Calculated properties

When rubidium hydrogen sulfide (R3m, rhombohedral) (external pressure of 3 GPa) is calculated with r2SCAN+D3(BJ), the calculated bandgap energy is 3.77 eV.